First-principles data

Compound, Space group, System, Functional, Remark, Result, experimental value
indium monoselenide, "P-3m1, no. 164", start: r²SCAN, GW (G0W0@r²SCAN), -, calculated band gap 1.26 eV, "InSe (phase not stated): band gap = 1.23 eV (single crystal, 298 K, indirect)"
ThTcCoSi2(311) slab, "Cccm, no. 66", -, DFT-r2SCAN, -, surface energy 1.73 J/m2, -
LiCuO2, "I4_1/amd, no. 141", -, r²SCAN+U+rVV10, -, shear modulus 63 GPa; Young's modulus 156 GPa, -
NbCoSi, "Pnma, no. 62", slab: large, RPBE, +1.44 eV on another face, adsorption energy of C by RPBE 1.80 eV, -
TiV19O20, "I4, no. 79", -, r²SCAN+U, -, volume 10.2 Å³/atom, -
B18C5N17, "I-4, no. 82", -, DFT-PBEsol, -, shear modulus 349 GPa; Young's modulus 802 GPa, -
Ba3SnSeS3, R3m, -, DFT-r2SCAN, -, density 4.40 g/cm³; energy above competing phases 20 meV/atom; cohesive energy 4.53 eV/atom, -
Au2CuAl, Pmm2, (110) surface, DFT-PBEsol, -, work function 4.79 eV, -